First-principles data

1. GeSb$_2$S$_4$ in R3m, rhombohedral, +1% uniaxial deformation along [0001], cell otherwise fixed: LAK computed energy gap 0.46 eV
2. Hf$_2$ZrTiO$_8$ in Pmm2, orthorhombic, (001) biaxial strain, ε = -2%: PBEsol mean atomic volume 19.3 Å³/atom
3. ZrTaNb$_4$N$_6$ in C2/m, monoclinic: PET-OMat-S (machine-learned potential) lowest q = 0 optical phonon frequency ν$_{opt}$ (minus sign if imaginary) -34.36 1/cm
4. Ge$_2$N$_2$O in Cmc2$_1$, orthorhombic: PBEsol (remark: without LO-TO splitting) highest phonon wavenumber at q = 0 (without LO–TO splitting) 882 1/cm